Formula & Space group & System & Functional & Result & measured \\
\hline
ferroelectric orthorhombic O2Zr & - & - & AM05 & calculated E_gap 3.86 eV & O2Zr (phase not stated): band gap = 5.8 eV (gate oxide) \\
C4H9NO4Se & Pc & -0.8% biaxial strain in the (001) plane & LDA & calculated direct gap E_g,dir 3.869 eV & - \\
HfSn3S6Se2 & P3m1 & - & HSE06 & calculated E_gap 1.13 eV & - \\
gold copper antimonide (Au2CuSb4) & #166 & - & r²SCAN+rVV10 & near-Fermi-level density of states (DOS, window half-width ≈ 0.2 eV) 0.405 states/eV per atom & - \\
Ti-Pt-Al compound TiPt2Al4 & #166 & biaxially strained by +1.5% in the (11-20) plane, cell otherwise fixed & r2SCAN & magnetization M 0.14 Bohr magnetons per atom & - \\
hafnium zinc cadmium silicide (Hf6Zn4CdSi) & #65 & - & HSE06 & volume per atom 18.4 Å3/atom & - \\
InGaTeS & R3m & Cm order with 100% unlike pairs & r²SCAN+D3(BJ) & calculated E_gap 0.86 eV & - \\
ZnCdTe2 & P-4m2 & +3% uniaxial strain along [110] & LDA & hole effective mass (harmonic mean over directions) 0.134 mₑ & - \\